Computed values

At the LC-ωPBE-D3(BJ)/SMD//B3LYP-D4 level, the aqueous oxidation of the Ga-P bond of Ga(OH)2(H2O)-PH2 (a cluster model of GaP) by H2O2 (4 further explicit waters, etchant at 1 mol/L, multistep oxidation) (remark: this method missed its lab check; includes the metal's uptake of water; the metal may hold too few waters) shows a ΔG of the reactant complex vs. separated reactants (25 °C) of -8.1 kJ/mol, a Gibbs free energy of the first transition state (Ga-O bond formation and 2 H transfers) relative to the separated reactants at 25 °C of 32.1 kJ/mol, a free energy of intermediate 1 (bond not yet cleaved, new ligand other than water bound to the metal) at 25 °C with respect to the separated reactants of -2.8 kJ/mol, a Gibbs free energy of TS2 (2 H transfers) relative to the separated reactants at 25 °C of 54.2 kJ/mol, a Gibbs free energy change at 25 °C from the separated reactants to the second intermediate, with the bond intact and a new non-water ligand on the metal center of 9.6 kJ/mol and a Gibbs energy of the third transition state relative to the separated reactants (P-O forming, Ga-P breaking, O-O breaking and H transfer, 25 °C) of 111.4 kJ/mol.